Computed values

crystal	space group	functional	result
HfZr2TiS8	Pmm2	PBE	maximum local spin moment 0.205 μ_B
Fe2CoPt	Pmm2	PBE	heat of formation -0.12 eV per atom